Relaxed structures from a DFT study of interstitial Fe in Al8SbAs7 (F-43m)

They can include metastable forms and reference structures, such as a clean host or a free molecule. Learned potentials proposed many of the starting structures, and made any amorphous part.

A periodic cell (Al32As28FeSb4, charge +1, atomic moments summing to 2.8 μB), relaxed in r2SCAN:
65
Lattice="0 11.485 0 -11.485 0 0 0 0 11.485" pbc="T T T"
As -5.763 0.014 0.004
As -2.869 2.841 0.038
As -8.631 2.881 0.007
As -0.038 5.734 0.009
As -2.918 8.603 0.006
Sb -5.727 5.694 0.054
Sb -11.455 11.426 0.075
Al -10.084 7.126 1.443
Al -7.155 10.063 1.438
Al -4.343 1.433 1.459
Al -10.004 1.553 1.529
Al -7.268 4.242 1.528
Al -1.459 4.31 1.458
Al -4.271 7.231 1.53
Al -1.594 9.979 1.524
Fe -9.761 9.715 1.784
As -2.917 0.014 2.902
As -8.6 0.087 2.933
As -5.758 2.873 2.899
As -0.04 2.882 2.901
As -8.64 5.747 2.898
As -2.896 5.727 2.903
As -5.781 8.612 2.892
As -0.129 8.579 2.924
Al -1.464 1.431 4.335
Al -10.006 4.236 4.273
Al -4.335 4.304 4.348
Al -7.198 7.167 4.337
Al -4.27 9.975 4.272
Al -7.17 1.512 4.356
Al -1.54 7.143 4.361
Al -10.082 10.06 4.377
As -0.036 0.008 5.768
As -8.627 2.866 5.774
As -2.895 2.862 5.769
Sb -11.48 5.692 5.81
As -5.767 5.738 5.765
As -8.64 8.606 5.757
As -2.897 8.601 5.776
Sb -5.727 11.448 5.808
Al -10.076 1.431 7.192
Al -7.187 4.304 7.199
Al -4.335 7.155 7.199
Al -1.46 10.046 7.192
Al -4.248 1.484 7.286
Al -1.523 4.217 7.286
Al -10.006 7.23 7.268
Al -7.267 9.976 7.263
As -8.632 0.013 8.62
As -5.761 2.866 8.637
As -8.627 5.728 8.636
As -2.894 5.734 8.64
As -5.758 8.604 8.631
As -0.041 8.603 8.622
As -0.006 2.846 8.66
As -2.869 11.465 8.662
Al -10.003 9.975 9.949
Al -1.487 1.463 10.04
Al -4.248 4.218 10.018
Al -7.17 7.146 9.99
Al -7.2 1.436 10.067
Al -10.074 4.312 10.075
Al -1.465 7.17 10.072
Al -4.343 10.045 10.07
As -8.599 8.569 11.414

A periodic cell (Al32As28FeSb4, atomic moments summing to 2.2 μB), relaxed in r2SCAN:
65
Lattice="0 11.485 0 -11.485 0 0 0 0 11.485" pbc="T T T"
As -2.863 2.858 0
As -8.613 8.608 0.001
As -2.884 8.585 0
Sb -5.786 5.683 0.063
Al -4.288 1.379 1.389
Al -1.438 4.294 1.433
Al -10.093 7.183 1.389
Al -7.176 10.034 1.433
Al -10.001 1.468 1.488
Al -4.264 7.206 1.501
Al -1.504 9.967 1.494
Al -7.31 4.161 1.552
As -5.599 2.848 2.882
As -0.021 2.846 2.851
As -2.842 5.747 2.872
As -8.623 5.873 2.882
As -11.479 8.606 2.871
As -5.722 8.628 2.872
As -8.624 11.45 2.852
As -2.868 11.475 2.871
Fe -7.515 3.964 4.015
Al -7.271 1.492 4.191
Al -9.979 4.195 4.192
Al -1.439 1.424 4.306
Al -4.232 4.299 4.319
Al -7.171 7.238 4.318
Al -1.468 7.224 4.262
Al -10.046 10.033 4.309
Al -4.246 10.001 4.264
Sb -5.766 0.016 5.726
Sb -11.457 5.702 5.724
As -5.76 5.711 5.715
As -2.868 8.601 5.746
As -0.008 11.465 5.726
As -2.846 2.857 5.765
As -8.613 8.623 5.766
As -8.603 2.869 5.877
Al -10.09 1.379 7.197
Al -4.257 1.482 7.233
Al -1.477 4.246 7.247
Al -9.99 7.21 7.23
Al -4.31 7.162 7.17
Al -7.225 9.994 7.247
Al -1.434 10.036 7.177
Al -7.16 4.312 7.251
As -11.481 2.854 8.62
As -5.724 2.86 8.641
As -8.611 5.747 8.642
As -2.884 5.731 8.615
As -5.74 8.588 8.616
As -0.007 8.591 8.605
As -8.616 11.473 8.622
As -2.878 11.464 8.606
Al -7.182 1.422 10.049
Al -1.497 1.47 9.989
Al -4.257 4.249 10.024
Al -10.05 4.288 10.048
Al -7.221 7.214 10.026
Al -1.444 7.162 10.047
Al -10.001 9.973 9.989
Al -4.308 10.027 10.048
As -8.633 2.838 11.469
As -0.011 5.717 11.469
As -5.753 11.46 11.469
Sb -0.013 11.458 11.482

A periodic cell (Al32As28FeSb4, charge +1, atomic moments summing to 2.9 μB), relaxed in r2SCAN with forces of up to 0.13 eV/Å left:
65
Lattice="0 11.485 0 -11.485 0 0 0 0 11.485" pbc="T T T"
As -8.598 2.885 -0.001
Al -4.287 1.443 1.413
Al -1.403 4.317 1.417
Al -10.03 7.187 1.405
Al -7.144 10.048 1.421
Al -9.964 1.491 1.491
Al -7.199 4.25 1.481
Al -4.212 7.236 1.482
Al -1.445 9.991 1.457
As -2.812 0.029 2.824
As -8.562 5.78 2.833
As -11.459 2.879 2.854
As -5.711 2.872 2.863
As -2.847 5.732 2.859
As -11.454 8.615 2.85
As -5.711 8.618 2.86
As -8.594 11.462 2.857
Al -7.238 1.502 4.208
Al -9.997 4.335 4.169
Al -1.47 7.235 4.223
Al -4.144 9.972 4.159
Al -1.403 1.443 4.298
Al -4.291 4.315 4.301
Al -7.137 7.178 4.31
Al -10.036 10.044 4.295
As -8.654 2.9 5.682
As -2.853 2.873 5.721
As -5.728 5.727 5.739
Sb -11.472 5.754 5.729
As -8.596 8.609 5.721
As -2.846 8.616 5.725
Sb -5.667 11.443 5.676
As -11.474 11.475 5.718
Al -10.107 1.463 7.135
Al -4.299 7.178 7.149
Fe -7.169 1.505 7.185
Al -4.205 1.507 7.25
Al -1.472 4.25 7.211
Al -7.162 4.289 7.175
Al -9.962 7.223 7.223
Al -7.19 9.954 7.199
Al -1.411 10.049 7.157
As -8.579 0.036 8.587
As -11.475 2.884 8.61
As -8.594 5.72 8.605
As -2.82 5.782 8.574
As -11.451 8.619 8.588
As -5.711 8.61 8.607
As -2.85 11.465 8.603
As -5.67 2.911 8.669
Al -1.479 1.488 9.975
Al -10.037 4.313 10.048
Al -4.15 4.335 10.013
Al -7.212 7.222 9.971
Al -1.392 7.189 10.042
Al -9.982 9.975 9.996
Al -4.284 10.044 10.047
Al -7.122 1.467 10.113
Sb -11.447 0.019 11.461
As -2.838 2.877 11.474
As -11.459 5.749 11.471
Sb -5.716 5.754 11.48
As -8.575 8.617 11.464
As -2.839 8.615 11.466
As -5.707 11.476 11.482

A periodic cell (Al32As28FeSb4, charge +2, atomic moments summing to 3.5 μB), relaxed in r2SCAN with forces of up to 0.12 eV/Å left:
65
Lattice="0 11.485 0 -11.485 0 0 0 0 11.485" pbc="T T T"
As -8.654 2.858 0.029
Sb -5.768 5.716 0.028
As -0.01 5.731 0.007
As -8.636 8.589 0.019
As -2.885 8.572 0.028
As -5.753 11.473 0.014
Sb -0.024 11.453 0.027
As -2.897 2.842 0.071
Al -10.02 1.467 1.516
Al -7.261 4.224 1.515
Al -1.386 4.355 1.506
Al -10.069 7.154 1.461
Al -4.274 7.208 1.518
Al -7.23 9.997 1.487
Al -1.518 9.963 1.516
Al -4.339 1.401 1.554
As -0.02 2.844 2.896
As -5.776 2.858 2.908
As -8.628 5.726 2.884
As -2.898 5.72 2.895
As -5.764 8.589 2.894
As -0.014 8.596 2.882
As -2.884 11.449 2.91
As -8.638 11.463 2.894
Al -1.453 1.41 4.328
Al -7.261 1.467 4.276
Al -10.004 4.239 4.264
Al -4.332 4.288 4.327
Al -7.205 7.154 4.325
Al -1.504 7.223 4.262
Al -10.072 10.019 4.325
Al -4.274 9.963 4.278
As -2.869 2.873 5.747
As -5.75 5.731 5.749
Sb -0.002 5.744 5.743
As -0.01 11.476 5.747
As -8.637 2.842 5.766
As -8.629 8.597 5.753
As -2.897 8.588 5.767
Sb -5.772 11.454 5.766
Al -7.247 4.357 7.127
Al -1.384 9.981 7.129
Al -10.076 1.408 7.192
Al -4.255 1.489 7.185
Al -1.488 4.253 7.227
Al -10.005 7.222 7.246
Al -4.332 7.15 7.192
Al -7.263 9.963 7.257
As -5.814 2.84 8.641
As -0.007 2.873 8.608
As -8.638 5.72 8.641
As -2.868 5.733 8.608
As -5.774 8.571 8.623
As -0.023 8.587 8.641
As -2.902 11.413 8.64
As -8.653 11.453 8.623
Fe -4.261 1.484 10.01
Al -1.444 1.487 9.993
Al -4.252 4.297 9.994
Al -7.258 7.206 10.016
Al -10.018 9.965 10.015
Al -7.297 1.399 10.083
Al -10.075 4.29 10.072
Al -1.452 7.15 10.074
Al -4.342 9.929 10.079

A periodic cell (Al32As28FeSb4, charge +1, atomic moments summing to 2.9 μB), relaxed in r2SCAN with forces of up to 0.10 eV/Å left:
65
Lattice="0 11.485 0 -11.485 0 0 0 0 11.485" pbc="T T T"
As -8.609 2.985 0.043
Sb -0.027 11.457 0.022
Al -4.333 1.431 1.399
Al -1.459 4.327 1.417
Al -10.063 7.182 1.407
Al -7.193 10.063 1.414
Al -9.993 1.544 1.516
Al -7.154 4.315 1.536
Al -4.263 7.252 1.489
Al -1.539 9.947 1.533
As -2.893 0.012 2.847
As -8.623 0.013 2.851
As -5.716 2.872 2.871
As -0.043 2.891 2.86
As -8.62 5.763 2.851
As -2.885 5.752 2.859
As -11.475 8.611 2.868
As -5.77 8.624 2.852
Al -7.241 1.504 4.227
Al -10 4.258 4.216
Al -1.506 7.238 4.239
Al -4.265 9.989 4.226
Al -1.462 1.439 4.291
Al -4.308 4.326 4.313
Al -7.186 7.183 4.298
Al -10.062 10.072 4.294
Sb -5.729 0.028 5.712
As -0.039 0 5.707
As -8.61 2.895 5.711
As -2.872 2.881 5.74
Sb -11.472 5.756 5.716
As -5.752 5.753 5.725
As -8.621 8.63 5.717
As -2.886 8.618 5.725
Al -10.046 1.419 7.071
Al -4.263 1.512 7.235
Al -7.181 4.327 7.155
Al -1.495 4.287 7.194
Al -4.309 7.166 7.153
Al -10.002 7.26 7.216
Al -7.155 9.947 7.167
Al -1.46 10.058 7.152
As -8.617 11.433 8.497
As -2.884 0.004 8.599
As -11.458 2.875 8.6
As -5.783 2.877 8.6
As -2.875 5.739 8.599
As -8.615 5.768 8.584
As -5.718 8.607 8.607
As -0.043 8.614 8.587
Al -9.997 9.954 9.937
Fe -9.897 1.437 10.023
Al -7.236 1.453 10.034
Al -1.525 1.506 9.972
Al -4.265 4.242 9.967
Al -7.24 7.247 9.975
Al -1.464 7.186 10.04
Al -4.333 10.08 10.046
Al -10.043 4.399 10.061
As -5.79 0.02 11.458
As -2.886 2.879 11.474
Sb -5.727 5.765 11.454
As -0.037 5.77 11.475
As -8.622 8.621 11.465
As -2.893 8.634 11.466

A periodic cell (Al32As28FeSb4, charge +1, atomic moments summing to 2.8 μB), relaxed in r2SCAN:
65
Lattice="0 11.485 0 -11.485 0 0 0 0 11.485" pbc="T T T"
As -8.631 2.79 0.144
Al -4.286 1.399 1.411
Al -1.409 4.274 1.405
Al -10.03 7.144 1.411
Al -7.156 10.018 1.403
Al -10.071 1.363 1.543
Al -4.226 7.203 1.482
Al -1.489 9.941 1.483
Al -7.211 4.214 1.564
As -2.852 5.698 2.838
As -11.457 8.578 2.847
As -5.733 8.573 2.838
As -2.853 11.457 2.848
As -5.687 2.834 2.874
As -0.004 2.839 2.867
As -8.593 5.741 2.872
As -8.592 11.428 2.861
Al -7.217 1.46 4.221
Al -9.966 4.213 4.221
Al -1.476 7.202 4.214
Al -4.227 9.949 4.213
Al -1.422 1.389 4.301
Al -4.272 4.279 4.301
Al -7.154 7.157 4.303
Al -10.041 10.012 4.298
As -8.589 2.839 5.717
As -2.844 2.842 5.729
Sb -11.481 5.689 5.7
As -5.695 5.734 5.71
As -8.59 8.592 5.727
As -2.843 8.585 5.712
Sb -5.737 11.432 5.699
As -11.463 11.452 5.72
Al -10.031 1.398 7.143
Al -7.136 4.295 7.091
Al -4.272 7.155 7.149
Al -1.412 10.021 7.142
Al -4.203 1.403 7.162
Al -1.465 4.213 7.226
Al -10.035 7.236 7.157
Al -7.217 9.967 7.226
As -8.603 5.754 8.54
As -11.448 2.83 8.593
As -5.682 2.833 8.555
As -2.834 5.729 8.585
As -11.475 8.586 8.592
As -5.699 8.596 8.582
As -2.848 11.444 8.592
As -8.602 11.466 8.593
Al -7.155 1.371 10.03
Al -1.475 1.461 9.965
Fe -7.47 3.985 9.958
Al -4.182 4.218 9.954
Al -10.064 4.286 10.023
Al -1.407 7.144 10.036
Al -7.208 7.244 9.95
Al -9.969 9.953 9.965
Al -4.289 10.025 10.035
Sb -5.737 5.69 11.449
Sb -0.01 11.418 11.443
As -2.844 2.835 11.466
As -11.462 5.716 11.468
As -8.593 8.58 11.462
As -2.864 8.568 11.457
As -5.717 11.453 11.468

A periodic cell (Al32As28FeSb4, atomic moments summing to 2.2 μB), relaxed in r2SCAN:
65
Lattice="0 11.485 0 -11.485 0 0 0 0 11.485" pbc="T T T"
Sb -0.043 11.446 0.048
Al -4.357 1.447 1.386
Al -1.442 4.298 1.43
Al -10.04 7.129 1.385
Al -7.188 10.044 1.431
Al -10.01 1.477 1.495
Al -7.25 4.238 1.486
Al -4.265 7.222 1.481
Al -1.565 9.923 1.539
As -2.889 5.718 2.847
As -5.768 8.597 2.848
As -8.593 0.015 2.867
As -2.88 0.138 2.872
As -11.472 2.893 2.868
As -5.744 2.873 2.864
As -8.615 5.742 2.864
As -11.35 8.608 2.871
Fe -1.78 9.708 4.012
Al -1.539 7.247 4.185
Al -4.24 9.947 4.187
Al -7.218 1.492 4.256
Al -1.436 1.504 4.315
Al -9.995 4.267 4.257
Al -4.312 4.3 4.302
Al -7.189 7.176 4.301
Al -9.981 10.051 4.313
As -8.619 2.867 5.74
As -5.758 5.731 5.721
Sb -0.029 5.768 5.717
Sb -5.718 11.459 5.719
As -0.025 11.46 5.71
As -2.875 2.895 5.759
As -8.592 8.611 5.761
As -2.867 8.618 5.876
Al -10.06 1.428 7.164
Al -4.25 1.48 7.225
Al -7.184 4.302 7.171
Al -1.486 4.265 7.241
Al -4.355 7.131 7.192
Al -10.007 7.236 7.225
Al -7.222 10.001 7.241
Al -1.424 10.064 7.247
As -8.63 0.001 8.609
As -2.875 0.014 8.637
As -5.755 2.857 8.599
As -0.001 2.859 8.609
As -8.627 5.732 8.598
As -2.879 5.742 8.617
As -11.472 8.613 8.636
As -5.745 8.607 8.616
Al -7.191 1.429 10.043
Al -1.485 1.486 10.016
Al -4.263 4.238 9.982
Al -10.057 4.298 10.043
Al -7.248 7.224 9.983
Al -1.445 7.174 10.045
Al -10.002 10.001 10.018
Al -4.314 10.041 10.045
As -8.631 2.856 11.477
As -2.877 2.873 11.482
Sb -5.76 5.726 11.472
As -0.02 5.725 11.467
As -8.614 8.61 11.482
As -2.894 8.593 11.465
As -5.761 11.467 11.467

A periodic cell (Al32As28FeSb4, charge -2, atomic moments summing to 1.8 μB), relaxed in r2SCAN with forces of up to 0.13 eV/Å left:
65
Lattice="0 11.485 0 -11.485 0 0 0 0 11.485" pbc="T T T"
As -5.787 0.039 0.044
As -8.652 2.914 0.037
As -2.87 2.882 0.033
Sb -5.741 5.743 0.004
As -0.021 5.799 0.022
As -2.895 8.662 0.04
As -8.629 8.67 0.168
Al -10.091 1.452 1.443
Al -1.428 10.108 1.43
Al -4.328 1.463 1.464
Al -7.25 4.265 1.508
Al -1.452 4.341 1.452
Al -10.081 7.217 1.494
Al -4.262 7.258 1.5
Al -7.21 10.105 1.521
As -8.668 0.05 2.915
As -2.872 0.031 2.873
As -5.761 2.889 2.906
As -0.032 2.882 2.87
As -8.63 5.747 2.879
As -2.892 5.763 2.892
As -5.747 8.634 2.881
As -0.038 8.662 2.896
Al -9.997 4.239 4.246
Al -4.245 10 4.246
Al -7.254 1.489 4.282
Al -1.464 1.463 4.329
Al -4.334 4.333 4.335
Al -7.193 7.187 4.288
Al -1.499 7.258 4.262
Al -10.093 10.081 4.35
As -8.635 2.866 5.749
Sb -0.004 5.743 5.741
As -8.643 8.601 5.655
As -2.88 8.633 5.746
As -0.044 0.038 5.787
As -2.906 2.889 5.761
As -5.768 5.766 5.769
Sb -5.768 11.449 5.768
Al -10.095 1.486 7.222
Al -7.183 4.263 7.184
Al -1.508 4.265 7.25
Al -4.287 7.188 7.193
Al -1.522 10.105 7.211
Al -4.282 1.489 7.255
Al -10.141 7.342 7.276
Al -7.331 10.063 7.333
Fe -7.91 7.843 7.91
As -5.749 2.866 8.636
As -8.586 5.684 8.585
As -2.879 5.747 8.63
As -5.653 8.604 8.643
As -0.169 8.67 8.63
As -8.681 0.13 8.681
As -2.914 0.051 8.669
As -0.036 2.914 8.653
Al -9.312 9.267 9.312
Al -4.245 4.239 9.998
Al -7.221 1.486 10.096
Al -1.442 1.453 10.092
Al -10.068 4.355 10.068
Al -1.494 7.217 10.081
Al -7.274 7.343 10.14
Al -4.349 10.081 10.094
Sb -11.301 11.342 11.302

A periodic cell (Al32As28FeSb4, charge -1, atomic moments summing to 1.4 μB), relaxed in r2SCAN with forces of up to 0.26 eV/Å left:
65
Lattice="0 11.485 0 -11.485 0 0 0 0 11.485" pbc="T T T"
As -5.791 0.048 0.05
As -8.657 2.912 0.034
As -2.859 2.867 0.037
Sb -5.715 5.709 0.018
As -0.035 5.797 0.036
As -2.898 8.664 0.034
As -8.612 8.637 0.143
Al -10.093 1.439 1.433
Al -1.422 10.109 1.423
Al -4.33 1.467 1.469
Al -7.257 4.267 1.514
Al -1.46 4.338 1.46
Al -10.09 7.211 1.49
Al -4.264 7.259 1.5
Al -7.211 10.109 1.506
As -8.666 0.05 2.914
As -2.865 0.034 2.866
As -5.763 2.899 2.911
As -0.036 2.867 2.859
As -8.635 5.757 2.886
As -2.898 5.769 2.898
As -5.756 8.637 2.879
As -0.032 8.664 2.899
Al -9.998 4.222 4.234
Al -4.232 9.999 4.233
Al -7.255 1.501 4.283
Al -1.469 1.467 4.331
Al -4.34 4.347 4.34
Al -7.193 7.194 4.298
Al -1.499 7.259 4.264
Al -10.109 10.107 4.349
Sb -0.019 5.71 5.715
As -8.656 8.626 5.687
Sb -5.739 11.471 5.739
As -0.049 0.048 5.792
As -8.635 2.874 5.766
As -2.911 2.899 5.764
As -5.777 5.781 5.778
As -2.878 8.636 5.757
Al -10.098 1.479 7.221
Al -7.191 4.295 7.192
Al -4.298 7.194 7.193
Al -10.159 7.304 7.228
Al -1.506 10.109 7.211
Al -4.283 1.5 7.256
Al -1.514 4.267 7.257
Al -7.287 10.085 7.289
Fe -7.897 7.831 7.898
As -5.766 2.875 8.636
As -8.621 5.723 8.619
As -2.885 5.757 8.635
As -0.143 8.637 8.613
As -2.913 0.05 8.667
As -8.655 0.099 8.656
As -0.034 2.912 8.657
As -5.685 8.628 8.656
Al -9.323 9.274 9.323
Al -4.232 4.222 9.998
Al -1.433 1.439 10.094
Al -7.22 1.479 10.098
Al -10.096 4.353 10.096
Al -1.49 7.211 10.09
Al -4.348 10.107 10.11
Al -7.226 7.305 10.158
Sb -11.283 11.318 11.284

A periodic cell (Al64As56FeSb8, charge +2, atomic moments summing to 3.5 μB), relaxed in r2SCAN with forces of up to 0.10 eV/Å left:
129
Lattice="-11.485 0 11.485 0 11.485 11.485 -11.485 11.485 0" pbc="T T T"
As -2.877 2.878 0.009
As -8.592 8.603 0.011
As -2.855 0.022 2.856
As -5.726 2.877 2.873
As -0.009 2.879 2.879
As -8.589 5.751 2.864
As -11.473 8.617 2.868
As -5.744 8.619 2.873
As -8.611 11.486 2.875
Al -4.3 4.328 4.301
Al -7.176 7.198 4.313
Al -10.048 10.059 4.309
Al -12.9 12.917 4.316
As -2.872 2.881 5.727
As -5.728 5.762 5.729
As -8.613 8.625 5.74
As -2.872 8.617 5.745
As -11.476 11.489 5.741
As -8.612 14.357 5.747
As -8.631 2.897 5.762
Sb -11.485 5.743 5.769
As -14.339 8.601 5.761
Fe -7.159 1.452 7.122
Al -7.163 4.427 7.198
Al -4.309 7.195 7.179
Al -9.994 7.267 7.238
Al -7.235 10.003 7.237
Al -12.899 10.064 7.171
Al -10.045 12.92 7.173
Al -15.682 12.998 7.247
Al -12.962 15.732 7.235
As -8.631 0.02 8.64
As -11.499 2.89 8.628
As -14.363 5.757 8.618
As -8.638 5.763 8.637
As -2.861 5.752 8.597
As -17.214 8.619 8.617
As -11.497 8.623 8.621
As -5.739 8.623 8.612
As -14.359 11.473 8.619
As -8.613 11.494 8.613
As -2.874 11.485 8.61
As -11.474 14.357 8.612
As -5.747 14.358 8.612
As -5.757 2.899 8.651
Al -7.235 7.264 9.994
Al -9.986 9.999 9.987
Al -4.308 10.057 10.046
Al -7.172 12.919 10.043
Al -12.961 12.979 9.988
Al -15.67 15.783 10.043
Al -10.05 15.798 10.049
Al -10.066 4.32 10.068
Al -12.918 7.177 10.055
Al -15.793 10.053 10.069
Al -18.668 12.927 10.137
Al -12.912 18.66 10.055
Sb -11.479 0.027 11.479
As -8.631 2.889 11.5
Sb -17.213 5.746 11.488
As -11.491 5.75 11.491
Sb -5.765 5.743 11.486
As -14.355 8.613 11.481
As -8.62 8.621 11.495
As -2.867 8.617 11.473
As -17.221 11.483 11.497
Sb -11.489 11.473 11.49
As -5.74 11.488 11.474
As -14.343 14.34 11.495
As -8.612 14.356 11.472
As -11.481 17.228 11.482
Al -12.916 4.311 12.917
Al -10.054 7.176 12.917
Al -18.659 10.057 12.933
Al -7.167 10.059 12.896
Al -15.796 12.921 12.933
Al -4.315 12.915 12.899
Al -12.912 15.804 12.915
Al -10.055 18.657 12.915
Al -15.733 7.244 12.983
Al -12.985 9.99 12.983
Al -21.477 12.985 13.002
Al -9.987 12.979 12.96
Al -18.725 15.735 13.001
Al -7.234 15.729 12.961
Al -15.72 18.714 12.964
Al -12.964 21.47 12.963
As -14.35 5.745 14.35
As -5.758 8.603 14.342
As -11.49 14.339 14.349
As -8.617 5.756 14.361
As -11.483 8.612 14.352
As -14.359 11.488 14.357
As -8.62 11.466 14.352
As -17.224 14.357 14.359
As -14.356 17.221 14.355
Al -15.629 21.379 15.633
Al -12.982 7.242 15.734
Al -15.738 9.998 15.74
Al -18.72 12.982 15.74
Al -7.244 12.982 15.674
Al -21.469 15.732 15.737
Al -10.04 15.789 15.671
Al -12.965 18.713 15.719
Al -10.069 10.048 15.789
Al -12.938 12.921 15.794
Al -15.796 15.792 15.794
Al -18.653 18.644 15.799
Sb -11.487 5.746 17.214
As -8.622 8.611 17.207
Sb -17.229 11.49 17.228
As -11.505 11.477 17.214
As -14.362 14.358 17.223
As -17.226 17.22 17.226
Sb -17.16 22.895 17.169
Al -12.932 10.052 18.662
Al -10.153 12.904 18.678
Al -15.741 12.981 18.72
Al -13.006 15.736 18.725
Al -18.658 15.789 18.657
Al -15.803 18.646 18.653
Al -21.475 18.707 18.719
Al -18.742 21.419 18.729
As -11.487 8.61 20.084
As -20.094 17.221 20.094
Al -13.002 12.983 21.476
Al -15.736 15.731 21.47
Al -18.718 18.706 21.473
Al -21.511 21.421 21.525

A periodic cell (Al64As56FeSb8, atomic moments summing to 2.1 μB), relaxed in r2SCAN:
129
Lattice="-11.485 0 11.485 0 11.485 11.485 -11.485 11.485 0" pbc="T T T"
As -2.872 2.873 0.009
As -8.611 8.612 0.008
As -2.868 0.006 2.871
As -5.735 2.872 2.871
As -0.006 2.87 2.873
As -8.612 5.75 2.871
As -2.87 5.737 2.871
As -11.48 8.615 2.872
As -5.748 8.614 2.872
As -8.614 11.481 2.874
Al -4.31 4.312 4.31
Al -7.173 7.175 4.311
Al -10.054 10.054 4.311
Al -12.915 12.916 4.312
Sb -5.742 0.002 5.742
As -8.611 2.874 5.749
As -2.87 2.872 5.735
Sb -11.481 5.743 5.745
As -5.742 5.743 5.741
Sb -0.001 5.744 5.741
As -14.358 8.613 5.746
As -8.613 8.616 5.735
As -2.873 8.611 5.749
As -11.485 11.484 5.745
Sb -5.742 11.482 5.744
As -8.612 14.359 5.747
Al -7.171 4.314 7.175
Al -9.988 7.242 7.237
Al -4.313 7.172 7.175
Al -7.239 9.988 7.238
Al -12.917 10.051 7.172
Al -10.051 12.918 7.172
Al -15.729 12.981 7.236
Al -12.98 15.731 7.237
As -8.617 0.009 8.615
As -11.476 2.87 8.617
As -5.746 2.87 8.611
As -8.615 5.738 8.613
As -2.87 5.748 8.613
As -14.351 5.75 8.619
As -17.219 8.616 8.616
As -11.489 8.618 8.613
As -5.736 8.614 8.614
As -0.006 8.617 8.613
As -14.352 11.48 8.612
As -8.615 11.491 8.613
As -2.87 11.479 8.615
As -11.478 14.355 8.613
As -5.75 14.355 8.62
As -8.612 17.219 8.616
Al -7.245 7.245 9.99
Al -9.985 9.988 9.99
Al -12.979 12.981 9.99
Al -15.725 15.725 9.989
Al -10.054 4.315 10.053
Al -12.913 7.178 10.055
Al -15.792 10.055 10.054
Al -4.313 10.055 10.053
Al -18.654 12.914 10.051
Al -7.175 12.914 10.057
Al -10.054 15.796 10.056
Al -12.913 18.657 10.05
As -8.619 2.863 11.474
Sb -17.224 5.744 11.487
As -11.484 5.744 11.484
Sb -5.742 5.745 11.471
As -14.355 8.615 11.479
As -8.611 8.614 11.495
As -2.864 8.619 11.475
As -17.225 11.486 11.485
Sb -11.481 11.485 11.483
As -5.741 11.483 11.487
As -14.354 14.357 11.492
As -8.611 14.359 11.479
As -11.487 17.227 11.487
Al -12.913 4.313 12.917
Al -10.05 7.175 12.912
Al -18.657 10.056 12.918
Al -7.174 10.051 12.916
Al -15.793 12.919 12.914
Al -4.311 12.916 12.917
Al -12.919 15.794 12.918
Al -10.054 18.659 12.918
Al -15.729 7.24 12.982
Al -12.978 9.989 12.979
Al -21.479 12.976 12.981
Al -9.986 12.982 12.979
Al -18.735 15.72 12.966
Al -7.236 15.733 12.982
Al -15.72 18.735 12.967
Al -12.974 21.48 12.98
As -8.612 5.75 14.357
As -11.477 8.614 14.355
As -5.748 8.613 14.36
As -14.354 11.489 14.355
As -8.612 11.48 14.357
As -17.22 14.358 14.357
As -11.486 14.355 14.356
Fe -17.212 17.22 14.365
As -14.357 17.222 14.361
Al -12.98 7.239 15.73
Al -15.73 9.989 15.731
Al -18.723 12.984 15.734
Al -7.236 12.982 15.732
Al -21.471 15.73 15.731
Al -9.988 15.734 15.732
Al -12.98 18.725 15.736
Al -15.728 21.475 15.733
Al -10.056 10.057 15.793
Al -12.911 12.912 15.792
Al -15.776 15.777 15.824
Al -18.676 18.677 15.821
As -8.622 8.624 17.235
As -11.483 11.485 17.231
As -14.343 14.345 17.235
As -17.224 17.232 17.234
Al -12.919 10.053 18.657
Al -10.051 12.92 18.657
Al -15.737 12.977 18.73
Al -12.974 15.736 18.731
Al -18.656 15.795 18.656
Al -21.477 18.718 18.73
Al -15.79 18.661 18.662
Al -18.719 21.481 18.73
Al -12.982 12.984 21.475
Al -15.731 15.733 21.475
Al -18.72 18.722 21.475
Al -21.471 21.472 21.476
Sb -11.484 11.487 22.962
